Pt7Sb (space group Fm-3m), 121Sb Mössbauer spectroscopy by r2SCAN meta-GGA => Sb Mössbauer isomer shift with respect to InSb 0.01 mm/s, electric quadrupole interaction parameter eQV_zz for antimony 0.00 mm/s
MnCoPdAl (space group F-43m) by r2SCAN meta-GGA => imaginary dielectric function ε_2 (interband only) at 3 eV 12, imaginary dielectric function ε_2 (interband only) at 5 eV 6.2
Ba3Pt8Cu (space group R3m) by r2SCAN meta-GGA => orbital-resolved DOS at E_F for Ba 5d (eV⁻¹ per Ba atom) 0.32, orbital-resolved DOS at E_F for Pt 5d (eV⁻¹ per Pt atom) 0.58, orbital-resolved DOS at E_F for Cu 3d (eV⁻¹ per Cu atom) 0.11
V4Mn5Zn (space group P4/mmm) by r2SCAN meta-GGA (remark: metallic, and in good metals electrons carry most of the heat) => bulk-to-shear modulus ratio 1.23, longitudinal sound velocity 5.53 km s⁻¹, transverse sound velocity 3.45 km s⁻¹, average speed of sound 3.80 km s⁻¹, θ_Debye 474 K, lower limit of lattice thermal conductivity 1.2 W/(m K)
PaO2F (space group P3m1) by r2SCAN shifted to the HSE06 gap => index of refraction at 589 nm for light polarized perpendicular to the c-axis 2.01, real part of the refractive index for E ∥ c at 589 nm 2.20
Hf3Mn2Al (space group P4/mmm) by r2SCAN meta-GGA => unscreened free-electron (Drude) plasma energy 3.33 eV, minimum unscreened plasma energy over polarizations 2.33 eV, energy of the lowest-lying plasmon 18.20 eV, solar-weighted absorptance of an optically thick sample 47 %, T_vis of a 10 nm film 13 %, width of the hyperbolic frequency range 0.00 eV
Ti2Ta4C3As3 (space group C2/c) by r2SCAN meta-GGA => NN Ti–C separation 2.19 Å, NN Ta–C separation 2.20 Å, NN Ti–As separation 2.58 Å
Ti4Co5Al (space group P4/mmm) by r2SCAN meta-GGA => titanium 3d occupation number per atom 2.9, centroid of the occupied Ti 3d PDOS (E_F = 0) -2.42 eV, cobalt 3d occupation number per atom 7.8, centroid of the occupied Co 3d PDOS (E_F = 0) -2.49 eV, aluminum 3p occupation number per atom 2.5, centroid of the occupied Al 3p PDOS (E_F = 0) -3.84 eV
La12Co6Zn (space group Im-3) by r2SCAN meta-GGA => average QTAIM charge of La 0.82 e, average QTAIM charge of Co -1.31 e, average QTAIM charge of Zn -1.45 e
KSbH2Br8 (space group P-1) by r2SCAN+rVV10 => band center ε_1s − E_VBM of occupied H states -4.82 eV, bromine 4p occupation number per atom 5.3, band center ε_4p − E_VBM of occupied Br states -1.42 eV
Co2PdGe2 (space group P4/mbm) by r2SCAN meta-GGA => lightness (L*) 72, redness (a*) 4, CIELAB yellow-blue coordinate b* 4, chroma in the CIE L*a*b* colour space 6
CaCeCu2Ge2 (space group P-3m1) by r2SCAN meta-GGA => orbital-resolved DOS at E_F for Ca 3d (eV⁻¹ per Ca atom) 0.048, orbital-resolved DOS at E_F for Ce 5d (eV⁻¹ per Ce atom) 0.095, orbital-resolved DOS at E_F for Ce 4f (eV⁻¹ per Ce atom) 1.71, orbital-resolved DOS at E_F for Cu 3d (eV⁻¹ per Cu atom) 0.017, orbital-resolved DOS at E_F for Ge 4s (eV⁻¹ per Ge atom) 0.002, orbital-resolved DOS at E_F for Ge 4p (eV⁻¹ per Ge atom) 0.072
Ba3Sc2Bi4 (space group C2/m) by HSE06 hybrid DFT => calculated band gap 0.73 eV
Sc2WRh5B2 (space group P4/mbm) by r2SCAN meta-GGA => imaginary dielectric function ε_2 (interband only) at 3 eV 22, imaginary dielectric function ε_2 (interband only) at 5 eV 12
Mn4FeAl5 (space group P4/mmm) by r2SCAN meta-GGA => formation enthalpy -0.30 eV/atom
Sr2Pd5Si3 (space group Ibam) by r2SCAN meta-GGA => NN Pd–Si separation 2.39 Å, NN Sr–Pd separation 3.13 Å
K2BaHgSb2 (space group Pmc21), 121Sb Mössbauer spectroscopy by r2SCAN+rVV10 => mean IS (vs. InSb) 0.44 mm/s
Tm4Rh7Ge6 (space group Im-3m) by r2SCAN meta-GGA => lightness (L*) 80, redness (a*) -3, CIELAB yellow-blue coordinate b* 9, chroma in the CIE L*a*b* colour space 10
Rh2PdInB (space group P4/mmm) by r2SCAN meta-GGA => imaginary dielectric function ε_2 (interband only) at 3 eV 10, imaginary dielectric function ε_2 (interband only) at 5 eV 9.2
Cs2Li2BaI6 (space group C2/m) by r2SCAN+rVV10 => formation enthalpy -1.64 eV/atom
Ti10CSb6 (space group P-31m) by r2SCAN meta-GGA => real permittivity ε′ at 633 nm 2.8, imaginary part of the relative permittivity at 633 nm 18
Pd2BiSb (space group P-6m2) by r2SCAN meta-GGA => R(450 nm) 58 %, R(550 nm) 67 %, R(633 nm) 73 %, R(650 nm) 74 %
C14H14Cu2I2N4 (space group C2/c) by r2SCAN+rVV10 => volume per atom 11.8 Å³/atom
Zr2TiPdN (space group P4/mmm) by r2SCAN meta-GGA => saturation magnetisation μ_0M_s 0.12 T, degree of spin polarisation at the Fermi energy -6 %